When CdZnSe2 [R3m] is calculated with DFT (PBEsol), the mean atomic volume is 25.3 Å³/atom.